DFT results

AlO4ScZn (space group R3m, #160), (0001) in-plane biaxial strain of +1% by DFT-PBE => computed minimum direct band gap 3.166 eV